HSE06 gives a (001)-oriented EuI2 surface (space group No. 62) (8.2 Å thick film) a largest single-site spin moment (m_max) of 6.975 μ_B.